{"compound": "Cu3AsS4", "space_group": "P-43m", "method": "DFT-r2SCAN", "net magnetic moment [μB per atom]": 0.0}
{"compound": "pyrochlore Y2Zr2O7", "method": "r2SCAN+rVV10", "net magnetic moment [μB per atom]": 0.0}
{"compound": "BaSb2O(BO3)2", "space_group": "P63/m, hexagonal", "method": "DFT-r2SCAN", "net magnetic moment [μB per atom]": 0.0}
{"compound": "Ag2ZnP2S6", "space_group": "C2/c", "method": "HSE06+D3", "net magnetic moment [μB per atom]": 0.0}
{"compound": "Ca2NiC (calcium nickel carbide)", "space_group": "P-6m2, hexagonal", "method": "DFT-r2SCAN", "net magnetic moment [μB per atom]": 0.1}
{"compound": "Y8Al7VO24 (yttrium aluminum vanadium oxide)", "space_group": "P-1, triclinic", "method": "DFT-r2SCAN", "remark": "the magnetic order is undecided", "net magnetic moment [μB per atom]": 0.1}
{"compound": "TbDyC4", "space_group": "C2/m", "method": "DFT-r2SCAN", "remark": "4f moments left out", "net magnetic moment [μB per atom]": 0.0}
{"compound": "AcMg2Si2 (actinium magnesium silicide)", "space_group": "P4/mmm, tetragonal", "method": "DFT-r2SCAN", "net magnetic moment [μB per atom]": 0.0}